First-principles data

formula & space group & system & functional & result \\
\hline
Hf3P & Cmcm & (010) face, slab thickness = 10.2 Å & r2SCAN+SOC & electronic DOS in a window of about ±0.2 eV centered on the Fermi energy 0.888 states/eV per atom \\
Ca2W2N5 & C2/m & (001) surface, 5.7 Å film & r2SCAN+D3(BJ) & work function 2.36 eV \\